| Crystal | Space group | Case | Method | Remark | Quadrupole coupling constant (QCC) eQV_zz/h for sulfur-33 [MHz] | Spin density integrated over the atom's Voronoi cell [electrons] |
|---|---|---|---|---|---|---|
| zinc-blende GaAs | F-43m | S on As's site next to interstitial H, charge +1, spin 1/2, about C3v symmetry, nucleus: S with 1 H at 1.60 Å and 3 Ga at 2.45 Å, part of the defect and with the most spin | DD-PBE0 on HSE06 geometries | this charge is never the stable one | -4.13 | 0.307 |